Calculations on InSc3O6 (Cm) with r2SCAN yield a mean distance from the Sc site to its first shell of neighbours of 2.107 Å.
Calculations on Co2 Sc4 Sn5 (C2/m) with r2SCAN yield a mean distance from the Sc site to its first shell of neighbours of 3.275 Å.